Computed values

| formula | symmetry | case | method | result |
|---|---|---|---|---|
| Sb2B2PAs3 | Cm | - | PET-OMat-S (machine-learned potential) | shear modulus (Hill average) 27.47 GPa; Young's modulus (Hill average) 68.93 GPa; Poisson's ratio (Hill average) 0.255; longitudinal speed of sound in a polycrystal 4.011 km/s; transverse speed of sound in a polycrystal 2.301 km/s; elastic Debye temperature 276.5 K |
| CdHg2S2Se | R3m | -1.5% biaxial strain in the (0001) plane | GAM | volume 28.7 Å³ per atom |
| NaBa2Sr2B3N6 | Fmmm | on the lattice of NaSr2Pb2B3N6 | HSE12 | mean electron mass 0.38 electron masses |
| Al₄SnSiTe₂ | I4̄ | +2% biaxial strain in the (001) plane | HSE06 | calculated band gap 1.50 eV |
| Ga₃Al₂P₄Sb | Imm2 | - | GFN1-xTB (tight binding) | lowest optical phonon at the zone centre (negative if imaginary) 24.99 cm⁻¹ |
| MgGaAlS₃Se | Cc | - | HSE06 | energy relative to the P1 order 39.00 meV/atom |
| davemaoite (CaSiO₃) | Pm3̄m | - | N12 | calculated smallest direct gap 5.538 eV |
| Ge₂SSe | Pmn2₁ | - | r2SCAN+rVV10 | volume 22.3 Å³ per atom |
| SrCa3Ge6 | Pm | - | HISS | calculated band gap 0.00 eV |
| Cr4NbGa3 | I4/mmm | - | PBEsol | volume 13.6 Å³ per atom |
| Rh₃Ni₄ intermetallic | C2/m | - | PET-OMat-S (machine-learned potential) | shear modulus (Hill average) 94.58 GPa; Young's modulus (Hill average) 244.8 GPa; Poisson's ratio (Hill average) 0.294; longitudinal speed of sound in a polycrystal 5.560 km/s; transverse speed of sound in a polycrystal 3.002 km/s; elastic Debye temperature 432.4 K |
| Mg₄ZnSSe₄ | P1 | -2% uniaxial strain along [001] | PET-MAD-S 1.6+D3(BJ) (machine-learned potential) | volume 24.3 Å³ per atom |